First-principles data

compound & case & theory & remark & smallest bond length between H of the adsorbate and Al of the surface [angstrom] & smallest bond length between H of the adsorbate and Ti of the surface [angstrom] \\
\hline
adsorbed H atom on the Al-terminated Al3Ti(110) surface precovered with 11.4 Cl atoms/nm² & supercell area of 1.4 nm² & rev-vdW-DF2 & the surface itself rearranges; the layer rearranges into a lower form than its reference; an adsorbed state may be short-lived; the layer has a lower arrangement that the search missed; may include a further rebuilding of the surface & 1.80 & 1.88 \\